monoclinic ordered Hf$_{0.25}$Zr$_{0.75}$S$_{0.75}$Se$_{1.25}$ (Cm), at p = 8 GPa by HSE06+D3(BJ) -> calculated band gap 0.4 eV
tetragonal AgCuGeTe$_{4}$Zn (I$\bar{4}$) by BEEF-vdW -> calculated band gap 0.0 eV
orthorhombic AsKO$_{3}$ (Immm) by hybrid DFT (HSE06) -> calculated band gap 5.2 eV
tetragonal In$_{3}$Ru (P4$_{2}$/mnm), -2.4% [100] uniaxial strain, lateral dimensions fixed by hybrid DFT (HSE06) (remark: doubtful: the k-points may have missed a band edge, or a crossing of bands) -> calculated band gap 0.5 eV
rhombohedral Al$_{3}$In$_{2}$NP$_{4}$ (R3m), with the lattice vectors of Ga$_{2}$Al$_{3}$NP$_{4}$ by GW (G₀W₀@HSE06) -> calculated band gap 0.9 eV
monoclinic CCl$_{3}$F$_{3}$Si (C2/m), +0.8% uniaxial deformation along [100] by rVV10 -> calculated band gap 5.8 eV
tetragonal O$_{5}$Ti$_{4}$ (I4/m) by hybrid DFT (HSE06) -> calculated band gap 0.0 eV
triclinic C$_{6}$H$_{8}$Ga$_{2}$O$_{4}$ (P$\bar{1}$) by DFT (LDA) -> calculated band gap 2.8 eV
chalcopyrite CdP$_{2}$Sn (I$\bar{4}$2d), under biaxial strain of -3% in the (001) plane by HSEsol -> calculated band gap 1.2 eV [expt.: unstrained CdP2Sn (chalcopyrite, I-42d): band gap = 1.17 eV (298 K, direct)]
tetragonal MnNiRhTa (I$\bar{4}$m2), +1.5% uniaxial deformation along [001] by hybrid DFT (HSE06) (remark: doubtful: it relaxed to a cell whose proportions differ from the given one's by over 8%) -> calculated band gap 0.0 eV
AuCl3 (P21/c), +1.5% biaxial strain in the (001) plane by GW (G₀W₀@r2SCAN) -> calculated band gap 3.2 eV
monoclinic Al$_{2}$Co$_{6}$Ga$_{3}$In (Cm) by PBEsol+DMFT -> calculated band gap 0.0 eV
monoclinic C$_{8}$H$_{8}$N$_{4}$O$_{2}$ (P2$_{1}$/c), at p = 2 GPa by HSE06+D3 -> calculated band gap 5.6 eV
monoclinic ordered Sr$_{0.5}$Ca$_{0.5}$Mg$_{2}$O$_{3}$ (C2/m), +1.5% (001) biaxial strain, out-of-plane dimension fixed by DD-RSH-CAM -> calculated band gap 6.3 eV
monoclinic AuPd$_{3}$Ta$_{4}$ (Pm), under biaxial strain of -0.5% in the (100) plane by hybrid DFT (HSE06) -> calculated band gap 0.0 eV
orthorhombic ordered Hf$_{2}$Fe$_{2}$IrRhAl$_{0.5}$In$_{1.5}$ (Fmm2) by DFT (r2SCAN) -> calculated band gap 0.0 eV
trigonal ordered Ga$_{0.875}$Al$_{0.125}$S (P3m1) by HSE06+D3 -> calculated band gap 2.3 eV
cubic TiV$_{4}$W (F$\bar{4}$3m) by HSEsol -> calculated band gap 0.0 eV
triclinic C$_{14}$H$_{16}$Cl$_{2}$N$_{2}$O$_{6}$ (P$\bar{1}$), at p = 2 GPa by mTASK -> calculated band gap 2.1 eV
hexagonal GeV$_{5}$ (P$\bar{6}$2m) by hybrid DFT (HSE06) -> calculated band gap 0.0 eV
tetragonal Al$_{4}$Ni$_{3}$Rh (P4/mmm) by hybrid DFT (HSE06) -> calculated band gap 0.0 eV
triclinic C$_{12}$H$_{4}$N$_{2}$O$_{2}$ (P$\bar{1}$) by HISS -> calculated band gap 1.1 eV
monoclinic C$_{7}$H$_{3}$F$_{2}$N (P2$_{1}$/m), at p = 1 GPa by GW (G₀W₀@PBE) -> calculated band gap 5.7 eV
CuAgBi2O4 (P1) by DFT-PBEsol (remark: doubtful: the gap is so narrow that the bands may be crossed or inverted) -> calculated band gap 0.1 eV
orthorhombic Cd$_{4}$PbS$_{3}$Se$_{2}$ (Imm2) by hybrid DFT (HSE06) -> calculated band gap 1.7 eV
orthorhombic Al$_{6}$NiRu$_{3}$ (Amm2) by DFT (LDA) -> calculated band gap 0.0 eV
LiNbO3-type ZnTiO3 (R3c), +0.75% shear strain between [0001] and [1-100] by TASK -> calculated band gap 3.7 eV [expt.: unstrained ZnTiO3 (R-3): band gap = 3.1 eV]
orthorhombic AlPd$_{2}$Pt (Fmmm) by hybrid DFT (HSE06) -> calculated band gap 0.0 eV
tetragonal La$_{2}$N$_{2}$Se$_{2}$Ti (I4/mmm) by hybrid DFT (HSE06) -> calculated band gap 1.0 eV
cubic GeTa (F$\bar{4}$3m) by DFT-PBEsol -> calculated band gap 0.0 eV
monoclinic CuS$_{4}$Sn$_{2}$Y (P2/m) by hybrid DFT (HSE06) -> calculated band gap 1.1 eV
orthorhombic C$_{2}$H$_{6}$Br$_{5}$SeTa (Cmc2$_{1}$), at p = 4 GPa by HSE06+D3(BJ) -> calculated band gap 2.6 eV